Simulation summary

With transition-state theory with Eckart tunneling on ωB97M-V//ωB97X-D3(BJ), we obtain for the gas-phase protolysis Hf(NH2)Cl3 + NH3 → Hf(NH2)2Cl2 + HCl (remark: this method missed its lab check on rates) a log10 per-collision reaction probability (HPL, 100 °C) of -15.2, a log10 per-collision reaction probability (HPL, 200 °C) of -12.9, a log10 per-collision reaction probability (HPL, 300 °C) of -11.4 and a log10 per-collision reaction probability (HPL, 400 °C) of -10.3.
Calculations on a 4-atom Sb cluster on bare rutile TiO2(110) (unreacted with the surface) with PBEsol (remark: the same calculation in r2SCAN+rVV10 missed its lab check; depends on the slab's thickness) yield a total energy difference, heaped or upright configuration minus flat-lying configuration of -0.61 eV.
Calculations on an N atom (bonded to 2 C and Hf, and to La of the surface; one of 3 alike) of intact adsorbed Hf(NMe2)4 on bare hexagonal La2O3(0001) (coverage 0.83 per nm²) with HSE06 ΔSCF on r²SCAN+rVV10 geometries (remark: its lab check passed, but had no case like this; a little less sure, as it converged slowly) yield an E_B(N 1s) (adsorbate-free surface E_vac = 0, calibrated to one experimental line) of 402.48 eV.
With RPBE//r²SCAN+rVV10, we obtain for the removal of one surface atom as NH3(g) on rearranged form of amorphous Si3N4 with F and NH, after adsorbing 0.9 HF per nm² (1.16 nm² cell) (remark: not checked against measurements; a rebuilt layer, which a real surface needn't reach; an upper bound; one patch of a glass that a learned potential made) a minimum removal energy over the sites sampled, any ligands coming from the surface of 4.08 eV.